{"formula": "Ag2InAlTe4", "sg": "I-4, no. 82", "case": "(001) slab, top layer a half layer of AgIn, then 2 Te, from the bulk band edges", "xc": "DFT-HSE06", "electron affinity [eV]": 4.38}
{"formula": "CdGaPS", "sg": "R3m", "case": "interstitial H, in the growth that favours it most", "xc": "r²SCAN with HSE06 band edges", "formation energy with Fermi level in mid gap [eV]": 1.44}
{"formula": "Ti2Ni", "sg": "Fd-3m, no. 227", "case": "(111) slab, top layer 3 Ti, then Ti", "xc": "DFT-r2SCAN", "work function [eV]": 3.96}
{"formula": "BaSi2O2N2", "sg": "Pbcn, no. 60", "case": "F_O, in the growth environment that most promotes this defect", "xc": "r²SCAN with HSE06 band edges", "remark": "further charges may be stable", "formation energy with Fermi level at valence band top (charge +1) [eV]": -2.31, "formation energy with Fermi level at valence band top (charge -1) [eV]": 6.38}